{"formula": "Y2VIr3", "sg": "R-3m", "xc": "DFT (r2SCAN)", "V–Ir nearest-neighbor distance [Å]": 2.56, "Y–Ir nearest-neighbor distance [Å]": 2.94}
{"formula": "RbAtBr2", "sg": "R-3m", "xc": "r²SCAN+rVV10", "At–Br nearest-neighbor distance [Å]": 2.79, "Rb–Br nearest-neighbor distance [Å]": 3.41}